DFT results

- AuCu (Pmma), Cd substituting for Au, 1 in 16: DFT-r2SCAN lattice constant a 4.503 Å, lattice constant b 2.830 Å, lattice constant c 4.582 Å, mean distance from the doped site to its 12 nearest neighbours 2.777 Å, change in volume per atom 0.439 %
- CdZn$_3$Se$_2$Te$_2$ (#38), Sb$_{\mathrm{Te}}$ (next to 2 Cd and 2 Zn), 1 in 8: DFT-PBEsol substitution energy 1.50 eV
- Mg$_2$Pd$_3$AuZn$_{10}$ (#8): HSE12s+SOC density of states within about 0.4 eV of the Fermi level 0.249 states/eV per atom
- (100)-oriented Co$_3$Al$_2$B$_2$ surface (#65), 7.3 Å film: DFT-PBEsol (remark: doubtful: the cell's symmetry or starting geometry may have kept it from a lower structure) surface energy 2.98 J/m²
- (001)-oriented UAs surface (#225), 8.5 Å film: rVV10 density of states within about 0.2 eV of the Fermi level 2.210 states/eV per atom, spin polarisation near the Fermi level 75.14 %, largest spin moment on one atom 2.038 μB
- SrCdSbBr (#166), Cd$_{\mathrm{i}}^{0}$, 32-atom cell, from the pure elements: rev-vdW-DF2 defect formation energy 1.21 eV
- Sc$_4$Nb$_4$Bi$_3$As (#38): r2SCAN-L (remark: doubtful: it includes the strain energy of another functional's geometry) energy of mixing from ScNbBi and ScNbAs in the I4/mmm structure 38.62 meV/atom
- Hf$_2$ZrNbS$_8$ (#6), S$_{\mathrm{i}}^{0}$, 24-atom cell: r2SCAN+D3(BJ) largest shift of a host atom 1.024 Å
- CuPd$_5$Au$_6$In$_4$ (#69): PET-OMAD-S (machine-learned potential) shear modulus (Hill average) 38.25 GPa, Young's modulus (Hill average) 105.7 GPa, highest zone-centre vibration of the computed cell 185.2 cm⁻¹, energy of mixing from Pd3Au3In2 and Cu3Au3In2 in the Pmmm structure 1.485 meV/atom, Poisson's ratio (Hill average) 0.381, longitudinal speed of sound in a polycrystal 3.757 km/s
- LaPd$_7$ (#225), Ce$_{\mathrm{La}}$, 1 in 4: DFT-r2SCAN density of states within about 0.4 eV of the Fermi level 0.991 states/eV per atom
- Ba$_2$Ca$_2$Sn$_2$As$_3$P (#8): DFT-HSE06 density 4.697 g/cm³, mean distance to the nearest neighbour 2.864 Å, lattice constant a 17.77 Å, lattice constant b 4.095 Å, lattice constant c 8.241 Å, β of the conventional cell 90.25 °
- Ga$_2$Ge$_2$O$_7$ (#14), Cr$_{\mathrm{Ge}}$, 1 in 8: DFT-HSE06 (remark: doubtful: two programs disagree under PBEsol) largest spin moment on one atom 1.591 μB
- (10$\bar{1}$0)-oriented La$_2$PtAs$_2$ surface (#194), 11.3 Å film: r2SCAN+D3(BJ)-ATM+SOC density of states within about 0.2 eV of the Fermi level 0.272 states/eV per atom
- Mn4Ir7Ge6 (Im-3m): DFT-r2SCAN (remark: not the ground state) lattice constant a 8.038 Å
- HfSbTe4 (C2/m): DFT (LDA) density of states within about 0.2 eV of the Fermi level 0.459 states/eV per atom
- CaAg$_2$ZnF$_8$ (#12): PET-MAD-S 1.6 (machine-learned potential) bulk modulus 73 GPa